- Cu6TaVTe8 (P-4m2), +3% biaxial strain in the (110) plane: PBEsol volume 25.8 Å³/atom
- ordered K0.4Na0.6Br (C2/m): SevenNet-l3i5+D3(BJ) (machine-learned potential) lowest optical phonon at the zone centre (negative if imaginary) 34.29 cm⁻¹